formula & system & method & remark & E_seg relative to a substitutional site in bulk NiAl (negative if bound) [eV] \\
\hline
Co substituting for Ni at the Σ7 (321)[-111] symmetric tilt grain boundary in CsCl-type NiAl & substituting on the most compressed Ni site, one solute atom per 0.92 nm² & r²SCAN & not checked against measurements & 0.15 \\